Formula; Symmetry; Theory; Result; experiment
hexagonal La₂Th; P6₃mc, hexagonal; r2SCAN; net spin moment 0.00 Bohr magnetons per atom; -
orthorhombic Cd₃I₄Cl₂; Pmmn, orthorhombic; r2SCAN+rVV10; computed energy gap 2.66 eV; -
orthorhombic Tl₂PdSe₂; Pbam, orthorhombic; HSE06; computed energy gap 0.20 eV; -
Cs2Cd3Te4; Ibam; HSE06; computed energy gap 2.45 eV; band gap 2.45 eV (single crystal, direct, undoped)
tetragonal CuAuBe₂; P4/mmm, tetragonal; r2SCAN; net spin moment 0.00 Bohr magnetons per atom; -
rhombohedral Bi₂CdHfO₆; R3, rhombohedral; r2SCAN with spin-orbit coupling; electronic band gap Eg at the r²SCAN+SOC level 3.09 eV; -
Mg2Pt2Sn; P3m1; r2SCAN; "solar absorptance of a flat surface 39 %; quasi-static Q_LSPR (−ε1/ε2) at 633 nm 0.10; power reflection coefficient at 633 nm 51 %; T_vis (daylight, 10 nm thick film) 28 %; polarization-dependent reflectance difference (633 nm) 8 points; second-largest principal plasma energy ħω_p as a fraction of the largest 0.99"; -
monoclinic MgTiO₂(OH)₂; Pm, monoclinic; r2SCAN; net spin moment 0.00 Bohr magnetons per atom; -
hexagonal ScAuGe; P6̄m2, hexagonal; BEEF-vdW; computed energy gap 0.00 eV; -
rhombohedral LiBa₄Au₂; R3̄m, rhombohedral; r2SCAN; enthalpy of formation -0.42 eV per atom; -
Cs2V4O11; Pmm2; r2SCAN; enthalpy of formation -2.55 eV per atom; -
trigonal CsSrBiO₃; P3, trigonal; r2SCAN; net spin moment 0.00 Bohr magnetons per atom; -
orthorhombic AcZrO₂N; Pnma, orthorhombic; r2SCAN+rVV10; cell volume per atom 14.6 Å^3/atom; -
HgZnSiTe4; I-4; evGW0 from r2SCAN; minimum direct band gap (evGW0) 1.86 eV; -
LiCo2FeO4; I-42m; r2SCAN; "volumetric mass density 4.57 g/cm3; energy relative to competing phases 44 meV atom⁻¹; E_coh 4.90 eV per atom"; -
tetragonal BeZr₂Te₂; I4/mmm, tetragonal; PET-MAD, harmonic (on a structure that the potential relaxed and DFT didn't); "frequency of the softest zone-centre optic mode with a machine-learning interatomic potential (negative when imaginary) 23 cm⁻¹; MLIP highest zone-center phonon frequency without the non-analytical correction 311 cm⁻¹; lowest phonon frequency at cell-doubling wavevectors from a machine-learning potential (negative if imaginary) 8 cm⁻¹; largest imaginary phonon frequency from a machine-learning potential (given as negative, 0 if none) 0 cm⁻¹; phonon ω_max (MLIP) 326 cm⁻¹; average vibrational frequency calculated with a machine-learned force field 160 cm⁻¹"; -